Q: What does r2SCAN+rVV10 give for Sb_4/O-TiN(111) (full O layer on the next N sites) (most stable three-dimensional or standing geometry) (remark: an idealized termination)?
A: The minimum intra-cluster Sb-Sb bond length is 2.82 Å, the shortest bond length to surface O is 3.59 Å, the net atomic charge summed over the cluster, Bader method is 0.15 e, the sum of the Hirshfeld spin moments of the cluster atoms is 0.0 μ_B and the cluster–substrate binding energy excluding the relaxation of the detached cluster (positive = bound) is 0.59 eV.

Task: estimate the r2SCAN ΔSCF on r2SCAN+rVV10 geometries result for a Cl atom (in BCl2; bonded to B; one of 2 alike) of reacted BCl3 (split into BCl2HO (with OH from the slab, with no bond to the surface) and Cl (on Ge)) on Ge(100)-(2×1) with one OH and one H coadsorbed on each dimer in a non-alternating arrangement along the row (coverage = 0.78/nm2) (remark: not checked against measurements; other products may be lower).
Answer: Cl 2p3/2 core-level shift (CLS) from the line of Cl bound to B in gas-phase BCl3 -2.32 eV, ΔBE_initial(Cl 2p3/2) vs. Cl bonded to B in BCl3(g) -1.22 eV and final-state component ΔE_final of the Cl 2p3/2 shift from Cl bonded to B in BCl3 gas -1.10 eV

Q: What does DFT (PBEsol) give for Si diffusion along the coincidence interface of Rh(111) with β-Si3N4(0001) (matched at 25:3 surface cells, rotated by 30°, Si3N4 strained by 2% and 2%) (remark: the same calculation in r2SCAN missed its lab check; an idealized interface)?
A: The Em of the substitutional Si–Rh vacancy pair along [-101] is 2.34 eV, the Em of the substitutional Si–Rh vacancy pair along [1-21] is 2.34 eV, the Em(Si_i) along [-101], interstitial or interstitialcy is 2.19 eV and the Em(Si_i) along [1-21], interstitial or interstitialcy is 2.19 eV.

Q: What does r2SCAN on HSE06 geometries give for a Ti_Hf center in polar orthorhombic HfO2 (Pca21, no. 29) (charge +1, spin 1/2, about C1 symmetry, nucleus: Ti with 7 O at 1.89 to 2.26 Å, part of the defect, 2.14 Å from the atom with the most spin) (remark: not checked against measurements; a lower, rearranged state exists; the electron may be partly the host's own)?
A: The quadrupole coupling constant eQV_zz/h for titanium-47 is 30.9 MHz.

Q: What does DFT (PBEsol) give for randomly placed Ag atoms on Ir sites in Ir (Fm-3m) (12.0 per 100 lattice sites)?
A: The rms displacement u_rms of atoms from their lattice sites is 0.05 Å and the largest eigenvalue of the strain tensor relative to the volume-matched perfect crystal, in any cell, accurate to within 2 points is 0.1 %.

Q: What does ωB97M-V/SMD//B3LYP-D4 give for the aqueous cleavage of the Al-N bond of AlCl2(H2O)-NHAl(OH)2(H2O) (a cluster model of AlN) by HF (3 further explicit waters, etchant at 1 mol/L, a path on which the metal first binds the new group) (remark: this method missed its lab check; the metal has fewer neighbors than in many solids, so may react far more easily than its film; the metal may hold too few waters; ωB97M-V's barriers on metals are below measured ones; forms with a further bridge, which can be much lower, were left out)?
A: The gas-phase electronic component of the free-energy barrier at 25 °C is 55.0 kJ/mol, the continuum solvation contribution to ΔG‡ at 25 °C is 21.9 kJ/mol, the ΔZPE term of the free-energy barrier ΔG‡ at 25 °C is -11.7 kJ/mol, the thermal enthalpy part of the Gibbs energy barrier at 25 °C is 0.2 kJ/mol and the -TΔS term in the Gibbs free energy barrier at 25 °C is -2.1 kJ/mol.

Task: estimate the r2SCAN+rVV10 result for the band of the N-H stretch of weakly hydrogen-bonded NH bonded to two Si (mixed with the antisymmetric N-H stretch of weakly hydrogen-bonded NH2 bonded to Hf and Si; one mode per cell) at the reacting site after the step N-H* + Hf(NMe2)4 → N-Hf(NMe2)3* + HNMe2 on (0001) face of beta-Si3N4 carrying 6.0 NH2 sites and 6.0 NH sites per nm² (cell area 1.5 nm²) (remark: such values missed their lab check in r2SCAN+rVV10; the product may have lower forms; rough for a hydrogen-bonded group).
Answer: anharmonic wavenumber estimated from a Morse potential 3358 cm-1

Q: What does ωB97M-V/C-PCM//B3LYP-D4 give for the Si–Si bond-breaking reaction between OH⁻ and SiF3-Si(SiH3)2GeH3, a cluster model for SiGe, in water (1 M etchant, 3 more waters treated explicitly, associative channel, distinct from the lowest-lying path found) (remark: this method missed its lab check; rough, as a constrained structure stands in for a saddle)?
A: The Gibbs free energy of activation ΔG‡ at 25 °C for the greatest climb from the reactants or any previously reached minimum is 46.2 kJ/mol.

Q: What does r2SCAN+rVV10 give for the band of the O-H stretch of weakly hydrogen-bonded OH bonded to Ga and In (one mode per cell) at the reacting site after the step O-H* + O-SiMe2(NMe2)* → (O)2SiMe2* + HNMe2 (earlier: SiMe2(NMe2)2 binds at O-H and loses NMe2 as HNMe2) on amorphous InGaZnO4 surface with 6.9 OH groups per nm² (cell area 1.2 nm²) (remark: not checked against measurements; one small patch, and a learned potential made the glass; the product may have lower forms)?
A: The surface-normal component of the infrared intensity per cell is 24 km/mol.

Task: estimate the PBEsol on HSE06 geometries result for the Sr_Zr-Nb_Zr associate in monoclinic ZrO2 (P21/c, no. 14) (q = 0, S = 1/2, approximately C1 symmetry) (remark: this charge is never the stable one).
Answer: N↑ − N↓ summed over all Nb atoms 0.00 electrons, N↑ − N↓ summed over all O atoms 1.00 electrons, N↑ − N↓ summed over all Sr atoms 0.02 electrons and N↑ − N↓ summed over all Zr atoms -0.02 electrons

Q: What does LAK on r2SCAN geometries give for a Ga atom (bonded to 4 O; 3.70 Å from the defect) at an O vacancy (charge 0; the missing O was bonded to 3 Ga; nearest metals Ga at 1.4 Å, Ga at 1.6 Å, Ga at 2.3 Å, In at 3.2 Å and In at 3.7 Å) in amorphous In-Ga oxide (In:Ga = 1:2) (remark: such values missed their lab check; a learned potential made the glass; includes a lasting rearrangement of the glass)?
A: The ⁷¹Ga quadrupolar coupling constant C_Q is -16.1 MHz.

Task: estimate the r2SCAN meta-GGA result for an As dangling bond (backed by two Ga) with S in place of the As near the interface of Al2O3 on As-terminated GaAs(001) (0.7 Å into the GaAs from interface 1, the upper As-terminated (001) face of GaAs against Al2O3) (remark: one site in one model; shallow levels aren't counted).
Answer: sole stable charge state within the GaAs band gap 0.00 e